At the DFT-r2SCAN level, Ca2Pd5Si3 [Ibam] shows an absorption of a small sphere in water (400 to 700 nm) of 31 μm²/μm³ and an absorption of a small sphere in water (700 to 1350 nm) of 4.7 μm²/μm³.